Simulation summary

Calculations on Ba3ZrPb2O9 [P-3m1] with GGA-PBEsol yield a CBM effective mass of 0.22 m_0.
With GGA-PBEsol, we obtain for NaLiVNbS$_{6}$ [R3] a directionally averaged hole effective mass (harmonic mean) of 0.845 m_0.
Calculations on Zn₆AlBi [R3̄m, No. 166] with r²SCAN yield a N(E) within ~0.2 eV of E$_{F}$ of 0.342 states/eV per atom.
Calculations on GaB$_{5}$N$_{4}$P$_{2}$ [Amm2] with PBE+D3(BJ) yield a calculated minimum vertical band gap of 0.731 eV.
Calculations on CdZn2S2Te [P3m1] with PET-OMat-S (machine-learned potential) yield a formation energy per atom of -0.58 eV per atom.
Calculations on β-Sc with GGA-PBE yield a bulk modulus B of 53 GPa. When Sc (hexagonal, P63/mmc) is measured, the bulk modulus is 56.6 GPa.
With rSCAN, we obtain for Sc$_{2}$InN$_{3}$ [P-3m1] a calculated E$_{g}$ of 1.39 eV.
With PBEsol+D3, we obtain for CdMg4SSe4 [Imm2] a volume of 25.5 Å^3/atom.
Calculations on WMoS$_{3}$Se [P3m1] (uniaxial strain ∥ [0001]: -3.6%) with PBE+D3(BJ) yield a unit-cell edge length a of 3.188 Å, a unit-cell edge length c of 23.65 Å, a crystallographic density D$_{x}$ of 7.257 g/cm3, a mean NN distance of 2.422 Å, a minimum distance from W to its nearest neighbors of 2.402 Å and a maximum first-shell W–neighbour separation r$_{max}$ of 2.522 Å.
With revPBE+D3, we obtain for Cu$_{2}$InAlO$_{4}$ [P312] a CBM effective mass of 0.49 m_0.
Calculations on VSe$_{2}$ [P-3m1] (+2.25% equibiaxial strain in (0001)) with WC yield a calculated E$_{g}$ of 0.00 eV.
Calculations on Hf$_{2}$VN$_{3}$ [P2/m] (-2.4% equibiaxial strain in (001)) with GGA-PBEsol yield a N(E) within ~0.4 eV of E$_{F}$ of 0.432 states/eV per atom, a spin polarization P close to the Fermi level of 14.41 %, a largest atomic spin magnetic moment of 0.996 μB, a total energy per atom referenced to zero strain of 18.21 meV per atom and an average in-plane stress (tensile positive) of -11.95 GPa.
Calculations on Na2V6O13 [C2/m] with PBE+U yield a formation energy per atom of -2.41 eV per atom.
Calculations on Cs3Fe2F9 [P63/mmc] with r²SCAN yield a net spin moment of 0.71 μB per atom.
Calculations on a sheet of VSSe (-0.5% biaxial strain in its plane) with GGA-PBEsol yield a net spin moment of 0.09 μB per atom.
Calculations on NbAu [P4/mmm] with MACE-MPA-0 (machine-learned potential) yield a volume of 18.2 Å^3/atom.